Calculated properties

| compound | space group | case | functional | remark | result |
|---|---|---|---|---|---|
| gas-phase reaction La(NHMe)3 → LaH(NHMe)2 + HN=CH2 | - | - | CCSD(T)//PBE0-D3(BJ) | not checked against measurements; the saddle lies below the separated products | activation enthalpy at 298 K (one step) 120.3 kJ/mol |
| O at an interstitial site in amorphous In-Zn oxide (In:Zn = 1:2 at. ratio) | - | at a site where it rests at charge 0 as a peroxide ion, with O bonded to In at 2.23 Å, In at 2.32 Å, and O bonded to In at 2.19 Å, In at 2.29 Å, In at 2.41 Å, Fermi level at the conduction band minimum, against ½O2 | r2SCAN | a learned potential made the glass; not checked against measurements, and a related check on crystals missed; a single hole may be bound too weakly; one site in one model | formation energy (charge -1) 0.21 eV |
| wz-AlN:Li,Hf with 2.08% Li and 4.17% Hf as percentages of all cation sites | - | unstressed single-domain crystal, disorder represented by a single Al₄₅Hf₂LiN₄₈ quasirandom cell | r2SCAN+rVV10 | - | clamped-ion piezoelectric constant e33 -0.44 C/m²; internal-strain part of the piezoelectric constant e33 2.16 C/m²; clamped-ion elastic constant C33 454 GPa |
| (011̄2) GaF₃ at the fivefold site | - | reaction Ga* + 3 F* + 2 HCl(g) → Ga vacancy + GaFCl2(g) + 2 HF(g) at a top Ga atom (originally bonded to 5 F), in-plane supercell area: 2.01 nm2 | RPBE//r2SCAN+rVV10 | r2SCAN+rVV10 missed its lab check on which materials etch | overall reaction energy per atom removed 1.53 eV |
| (0001) face of bare ruthenium | - | ordered monolayer of the carboxylic acid C13H23F3O2 (R-COOH → RCOO* + ½ H2, R = 12,12,12-trifluorododecyl), grafting density 4.54 molecules/nm², 2 per simulation cell | BEEF-vdW on rev-vdW-DF2 geometries | this kind of calculation missed its lab check; such changes were mostly too negative | change in work function on coating 0.57 eV |
| TiN (100), bare | - | reaction [CH3O]* + Hf(NMe2)4 → NMe2* + [CH3O]Hf(NMe2)3 (Hf(NMe2)4 = tetrakis(dimethylamido)hafnium) at a full inhibitor layer of trimethoxy(propyl)silane (bound by Si(nPr)(OMe)3 → SiC5H13O2* + CH3O*; 1.7 per nm²), less one molecule per cell,, 10 Pa gas pressure, 1.78 nm² cell | transition-state theory on r2SCAN+rVV10 | not checked against measurements; in the adsorbed product the ligand only bridges to the surface; with estimated vibrations | Arrhenius activation energy of desorption of the gaseous product (250 °C) 1.33 eV; log10 of the prefactor of desorption of the gaseous product in s⁻¹ (250 °C) 22.6; log10 of the rate constant of desorption of the gaseous product in s⁻¹ (250 °C) 9.8 |
| a Ge dangling bond (backed by two Ge and one O) near the interface of SiO2 on Ge(001) | - | 0.6 Å into the Ge from interface 1, total charge 0, reaction: Ge• + H2O → Ge-OH + H | r2SCAN + harmonic transition-state theory | one path at one site in one model; the bonds that change differ from those named; the released atom ends up bonded, not free; only H's modes are counted; no tunnelling; not checked against measurements | kinetic isotope effect on the reverse rate, hydrogen over deuterium (at 125 °C) 2.3; kinetic isotope effect on the reverse rate, hydrogen over deuterium (at 400 °C) 1.7 |
| P substituting for Ti at the coherent interface of C54 TiSi2(001) with O-terminated α-quartz SiO2(0001) | - | substituting on the most open Ti site, one solute atom per 0.59 nm², matched at 1:1 surface cells, rotated by 0.1°, SiO2 strained by -2.9% and -3.4%, with a the shortest axis and c the longest | r2SCAN | not checked against measurements; an idealized interface, with no sites tried inside the SiO2 | segregation energy from a substitutional site in bulk TiSi2 (negative if bound) -2.62 eV |
| amorphous InGaZnO4 of low density (5.24 g/cm³) | - | Ga atom (bonded to 4 O at 1.81 to 1.90 Å), defect-free, quenched sample 5 | HSE06 on r2SCAN geometries | such values missed their lab check; a learned potential made the glass | quadrupole coupling C_Q of ⁷¹Ga -22.5 MHz |
| Al₃Nb | #139 | oxygen atoms inserted at random interstitial positions, DO22 structure, 3.1 defects/100 lattice sites, stationary atoms, avg. over all directions | r2SCAN + Kubo-Greenwood on PBEsol geometries | not checked against measurements; the extrapolation to zero broadening is over 20% unsure; the cells have too few levels near the Fermi level for a sure extrapolation; the host has few or slow carriers, so it may be off severalfold | residual resistivity 265 μΩ cm; residual resistivity per defect concentration 85 μΩ cm per % of sites |
| non-crystalline Ga₂O₃ | - | O atom (bonded to 3 Ga at 1.85 to 1.92 Å) (the higher in coupling of 2 such), quenched structure 2, no defects | LAK on r2SCAN geometries | such values missed their lab check; a learned potential made the glass | quadrupole coupling C_Q of ¹⁷O 6.68 MHz |
| amorphous gallium zinc oxide with an atomic Ga:Zn ratio of 1:5 | - | O atom (bonded to 2 Ga and 1 Zn; 3.23 Å from the defect) at an O vacancy holding one H (charge +1; as H on metal; the missing O was bonded to 2 Ga and 1 Zn; nearest metals Ga at 1.7 Å, Zn at 1.8 Å, Ga at 3.0 Å, Zn at 3.5 Å and Zn at 3.5 Å) | HSE06 on r2SCAN geometries | such values missed their lab check; a learned potential made the glass; includes a lasting rearrangement of the glass | quadrupole coupling C_Q of ¹⁷O 6.38 MHz |
| electron-induced loss of a singly charged iodine cation from gas-phase AlF₂I leaving neutral AlF₂ and 2 free electrons | - | - | B2GP-PLYP-D3(BJ)//ωB97X-D3(BJ) | not checked against measurements | thermochemical threshold energy at 0 K 13.72 eV |
| ZrSi | #63 | nitrogen displaced off-center from the silicon lattice site | LAK + defect scattering theory | not checked against measurements | residual resistivity in the dilute limit (averaged over directions) 31.2 μΩ cm per at.% |
| O₂ on clean monoclinic ZrO₂(1̄11) | - | adsorbed without dissociation, 0.75/nm² | r2SCAN+rVV10 | - | net Bader charge on the adsorbate -0.02 e; vacuum level shift on adsorption -0.13 eV; magnitude of the adsorbate's Hirshfeld spin moment 1.94 μB |
| Si–N bond-breaking reaction between H₂PO₄⁻ and a cluster mimicking silicon nitride (Si(NHSiH₃)₂(OH)-NHSiH₃) under aqueous conditions | - | associative alternative to the lowest reaction path identified, at 1 M etchant with 3 more explicit waters | r2SCAN-D4/SMD//B3LYP-D4 | this method missed its lab check; ωB97M-V's Si-N barriers are far below those from measured etch rates | Gibbs energy barrier at 25 °C (largest rise from the reactants or any minimum reached first) 54.6 kJ/mol |
| gaseous ZnMePh | - | name: methyl(phenyl)zinc | B2GP-PLYP-D3(BJ)//ωB97X-D3(BJ) | not checked against measurements | vertical ionization energy 8.96 eV; adiabatic ionization energy 8.61 eV |
| a-InGaZnO (In:Ga:Zn = 3:1:1) | - | O atom (bonded to 2 In, 1 Ga and 1 Zn; 3.16 Å from the defect) at interstitial H (charge +1; as a hydroxyl; nearest metals Zn at 2.4 Å, In at 2.6 Å, Ga at 2.7 Å, In at 3.1 Å and In at 3.1 Å) | LAK on r2SCAN geometries | such values missed their lab check; a learned potential made the glass | quadrupole coupling C_Q of ¹⁷O -2.40 MHz |
| ordered Hf₀.₅Zr₀.₅O₂ | #7 | Sb_Hf defect, spin-1/2 center of approximate C1 symmetry in the -2 charge state, polar o-phase, Hf and Zr ordered on alternate (001) planes | PBEsol on HSE06 geometries | this charge is never the stable one; a lower, rearranged state exists | net spin on all the Hf atoms 0.06 electrons; net spin on all the O atoms 0.32 electrons; net spin on all the Sb atoms 0.06 electrons; net spin on all the Zr atoms 0.56 electrons |
| reactant complex of the gas-phase protolysis Cu(Me-amd) + N2H4 → Cu(NH2NH) + HMe-amd | - | singlet; HMe-amd: N,N'-dimethylacetamidine, Me-amd: N,N'-dimethylacetamidinate | ωB97X-D3(BJ) | - | entropy at 298 K and 1 bar relative to the separated reactants -166.5 J/(mol K); total Hirshfeld charge on the first reactant's atoms -0.13 e |
| B1 MgO | - | Ti_Mg defect, 1×10²⁰ cm⁻³ of defects in the +2 charge state, neglecting phonon-carrier scattering | HSE06 (partly with r2SCAN force constants) + T-matrix and Boltzmann transport | the same calculation in r2SCAN missed its lab check on dopants that give free carriers; the defect's scattering is probably a little low | mean phonon-defect scattering rate from the force-constant change alone (2 THz) 0.12 ns⁻¹; mean phonon-defect scattering rate from the force-constant change alone (3 THz) 0.68 ns⁻¹; mean phonon-defect scattering rate from the force-constant change alone (4 THz) 1.9 ns⁻¹; mean phonon-defect scattering rate from the force-constant change alone (6 THz) 24 ns⁻¹; mean phonon-defect scattering rate from the force-constant change alone (8 THz) 98 ns⁻¹; mean phonon-defect scattering rate from the force-constant change alone (12 THz) 160 ns⁻¹ |
| a-InGaZnO (In:Ga:Zn = 2:1:3) | - | O atom (bonded to 2 Ga and 1 Zn; to 1 In, 2 Ga and 1 Zn without the defect; 2.54 Å from the defect) at interstitial H (charge -1; as a hydroxyl; nearest metals Zn at 2.5 Å, Zn at 2.5 Å, Zn at 2.6 Å, In at 2.7 Å and In at 2.7 Å) | LAK on r2SCAN geometries | such values missed their lab check; a learned potential made the glass; metals trap two of the electrons, and in HSE06 such forms are almost never as stable as charge +1; includes a lasting rearrangement of the glass | quadrupole coupling C_Q of ¹⁷O 4.04 MHz |
| bare tungsten(110) | - | reaction Mo(PhEt)2 → C16H19Mo* + H* (by C-H scission; Mo(PhEt)2 = bis(ethylbenzene)molybdenum) at a full inhibitor layer of (dimethylamino)trimethylsilane (bound by SiMe3(NMe2) → SiC5H14N* + ½ H2; 2.0 per nm²), less one molecule per cell,, 10 Pa gas pressure, 1.48 nm² cell | transition-state theory on rev-vdW-DF2//r2SCAN+rVV10 | not checked against measurements; a structure isn't fully relaxed; with estimated vibrations | log10 of the reaction probability per collision (250 °C) 0.0 |
| NiAl | #221 | Ge diffusing by the vacancy mechanism, on the Ni sublattice, in a pair with one Ni vacancy | optB86b-vdW on r2SCAN geometries | not checked against measurements; an upper bound; activation energies built on it missed their lab check | migration barrier (in all three dimensions) 2.53 eV; top of the highest hop in which the guest moves (above the lowest guest-vacancy pair) 1.81 eV |